Computed values

According to r2SCAN+rVV10, non-crystalline aluminum silicon boron oxynitride (Si/(Al+Si+B) = 0.18, B/(Al+Si+B) = 0.08, N/(N+O) = 0.34) (remark: a learned potential made the glass) has a specific heat capacity in the harmonic approximation at 100 K of 0.211 J/g·K, a specific heat capacity in the harmonic approximation at 150 K of 0.380 J/g·K, a specific heat capacity in the harmonic approximation at 200 K of 0.534 J/g·K, a specific heat capacity in the harmonic approximation at 250 K of 0.663 J/g·K, a specific heat capacity in the harmonic approximation at 300 K of 0.769 J/g·K and a specific heat capacity in the harmonic approximation at 400 K of 0.920 J/g·K.
At the r2SCAN+rVV10 level, non-crystalline Al₀.₇₄Hf₀.₁₆Lu₀.₁O₁.₅₈ (remark: a learned potential made the glass) shows a specific heat capacity in the harmonic approximation at 100 K of 0.159 J/g·K, a specific heat capacity in the harmonic approximation at 150 K of 0.262 J/g·K, a specific heat capacity in the harmonic approximation at 200 K of 0.350 J/g·K, a specific heat capacity in the harmonic approximation at 250 K of 0.422 J/g·K, a specific heat capacity in the harmonic approximation at 300 K of 0.478 J/g·K and a specific heat capacity in the harmonic approximation at 400 K of 0.554 J/g·K.
According to r2SCAN+rVV10, non-crystalline Al₀.₅₇Si₀.₂₃K₀.₂O₁.₄₂ (remark: a learned potential made the glass; the cells have voids) has a specific heat capacity in the harmonic approximation at 100 K of 0.295 J/g·K, a specific heat capacity in the harmonic approximation at 150 K of 0.445 J/g·K, a specific heat capacity in the harmonic approximation at 200 K of 0.571 J/g·K, a specific heat capacity in the harmonic approximation at 250 K of 0.674 J/g·K, a specific heat capacity in the harmonic approximation at 300 K of 0.758 J/g·K and a specific heat capacity in the harmonic approximation at 400 K of 0.879 J/g·K.
According to r2SCAN+rVV10, non-crystalline Si₀.₅₃B₀.₃₆Zr₀.₁₁O₁.₈₂ (remark: a learned potential made the glass; the cells have voids) has a specific heat capacity in the harmonic approximation at 100 K of 0.266 J/g·K, a specific heat capacity in the harmonic approximation at 150 K of 0.402 J/g·K, a specific heat capacity in the harmonic approximation at 200 K of 0.519 J/g·K, a specific heat capacity in the harmonic approximation at 250 K of 0.618 J/g·K, a specific heat capacity in the harmonic approximation at 300 K of 0.703 J/g·K and a specific heat capacity in the harmonic approximation at 400 K of 0.835 J/g·K.
At the r2SCAN level, a-Zr₀.₆₂Ni₀.₃₈ (remark: a learned potential made the glass) shows a specific heat capacity in the harmonic approximation at 500 K of 0.311 J/g·K and a specific heat capacity in the harmonic approximation at 600 K of 0.313 J/g·K.
At the r2SCAN level, a-Fe₀.₃₆Co₀.₃₄B₀.₃ (remark: a learned potential made the glass) shows a specific heat capacity in the harmonic approximation at 100 K of 0.220 J/g·K, a specific heat capacity in the harmonic approximation at 150 K of 0.325 J/g·K, a specific heat capacity in the harmonic approximation at 200 K of 0.395 J/g·K, a specific heat capacity in the harmonic approximation at 250 K of 0.441 J/g·K, a specific heat capacity in the harmonic approximation at 300 K of 0.473 J/g·K and a specific heat capacity in the harmonic approximation at 400 K of 0.511 J/g·K.
According to r2SCAN, amorphous Zr76Fe24 (remark: a learned potential made the glass) has a specific heat capacity in the harmonic approximation at 100 K of 0.220 J/g·K, a specific heat capacity in the harmonic approximation at 150 K of 0.260 J/g·K, a specific heat capacity in the harmonic approximation at 200 K of 0.277 J/g·K, a specific heat capacity in the harmonic approximation at 250 K of 0.285 J/g·K, a specific heat capacity in the harmonic approximation at 300 K of 0.290 J/g·K and a specific heat capacity in the harmonic approximation at 400 K of 0.295 J/g·K.
According to r2SCAN+rVV10, amorphous Ge32Se63S5 (remark: a learned potential made the glass) has a specific heat capacity in the harmonic approximation at 500 K of 0.326 J/g·K and a specific heat capacity in the harmonic approximation at 600 K of 0.329 J/g·K.